Simulation summary

HSE run on Rb2InBi (Cmcm), on the lattice of Rb2AuBi (remark: without LO-TO splitting) finished: top optical phonon = 134 cm-1
GGA-PBEsol run on Yb4AgPt3Sb4 (P-43m) finished: computed band gap = 0.0 eV
GGA-PBEsol run on TaWV2Ge2 (P4mm) finished: density of states within about 0.4 eV of the Fermi level = 0.674 states/eV per atom, highest zone-centre vibration of the computed cell = 330.2 cm⁻¹
PET-OMat-S (machine-learned potential) run on Ca4Cu4SbAs3 (I4mm), at 20 GPa (remark: without LO-TO splitting) finished: top optical phonon = 306 cm-1
LDA run on ordered WS0.75Se1.25 (P3m1) finished: volume = 19 Å³/atom
r²SCAN run on LaYO3 (P-6m2) finished: energy of formation = -3.5 eV/atom
PET-OMAD-S (machine-learned potential) run on Pb6ZnS2Se5 (R3m) (remark: without LO-TO splitting) finished: top optical phonon = 239 cm-1
CHGNet 0.3.0 (machine-learned potential) run on BeZnSe2 (P-4m2), -1% uniaxial strain along [001] finished: energy relative to the unstrained cell = 0.337 meV/atom, uniaxial stress, positive in tension = -0.557 GPa
AM05 run on Rh2NiAl (P4/mmm) finished: density of states within about 0.2 eV of the Fermi level = 0.970 states/eV per atom, mean Fermi velocity = 2.708 10⁵ m/s
HSE run on 27R-SiC, -0.8% biaxial strain in the (0001) plane finished: computed smallest direct gap = 4.210 eV; vs experiment: unstrained SiC (3C, F-43m): smallest direct gap = 5.8 eV (X5v-X1c critical point transition, assigned with band calculation, reflectivity)
PET-OMAD-S (machine-learned potential) run on InB2As2Sb (Imm2) finished: shear modulus (Hill average) = 47.88 GPa, Young's modulus (Hill average) = 121.7 GPa, Poisson's ratio (Hill average) = 0.271, longitudinal speed of sound in a polycrystal = 5.020 km/s, transverse speed of sound in a polycrystal = 2.813 km/s, elastic Debye temperature = 351.4 K
LDA (VWN) run on AgYAl4 (Immm), on the lattice of MgYAl4 finished: density of states within about 0.2 eV of the Fermi level = 0.436 states/eV per atom
HSE run on Zn3In2O6 (R3m), +1.5% biaxial strain in the (0001) plane finished: volume = 13 Å³/atom
GGA-PBEsol run on NbIrPb (F-43m) finished: volume = 20 Å³/atom
r²SCAN run on SrHOI (P6_3mc), at 3 GPa (remark: without LO-TO splitting) finished: top optical phonon = 3722 cm-1
GGA-PBEsol run on LaBiAl2O6 (Imm2) finished: volume = 11 Å³/atom
AK13 run on NaScBi2O6 (R3) finished: computed band gap = 1.3 eV
LDA run on NiZnGa (Imma) finished: computed band gap = 0.0 eV
r²SCAN run on Cr5Al (P4/mmm) (remark: doubtful) finished: net moment = 0.5 μB/atom
RS-DDH run on Mg3ZnSi2O8 (Cm), +3% uniaxial strain along [001] finished: computed smallest direct gap = 6.799 eV
r²SCAN run on ordered Hg0.75Zn0.25Se (R3m) finished: energy of formation = -0.4 eV/atom
GGA-PBEsol run on Ti4V2CN5 (P3m1) (remark: without LO-TO splitting) finished: top optical phonon = 755 cm-1
r²SCAN run on NbPd2 (Cmcm) finished: phonon-limited resistivity at 300 K = 41 μΩ cm
HSE run on Rb2SeI4 (I4/mmm), on the lattice of K2SeI4 finished: computed smallest direct gap = 2.538 eV